{"formula": "Ru(0001), with a quarter layer of O in hcp hollows (2×2)", "case": "surface Ru atom (bonded to 9 Ru, and to S of the adsorbate; 0.9 Å below the adsorbate-free surface's top heavy atom) beside reacted SF4 (split into F3S (on Ru) and F (on Ru)), coverage 0.99 per nm²", "xc": "r²SCAN ΔSCF on r²SCAN+rVV10 geometries", "remark": "its lab check passed, but had no case like this; other products may be lower", "Ru 3d5/2 core-level binding energy (CLBE, Fermi-level reference, aligned to one measured peak) [eV]": 279.95, "Ru 3d5/2 binding energy shift relative to the substrate peak [eV]": -0.05, "initial-state contribution to the substrate-referenced ruthenium 3d5/2 binding-energy shift [eV]": -0.28, "final-state contribution to the Ru 3d5/2 core-level shift relative to the substrate peak [eV]": 0.23}
{"formula": "bare RuAl(110)", "case": "surface Ru atom (bonded to 6 Al and 4 Ru, and to Br of the adsorbate; 0.1 Å above the adsorbate-free surface's top heavy atom; one of 2 alike) beside adsorbed atomic Br, coverage 1.00 per nm²", "xc": "PBEsol ΔSCF on r²SCAN+rVV10 geometries", "remark": "its lab check passed, but had no case like this; its calibration, in a metal, may not carry over", "Ru 3d5/2 core-level binding energy (CLBE, Fermi-level reference, aligned to one measured peak) [eV]": 278.75}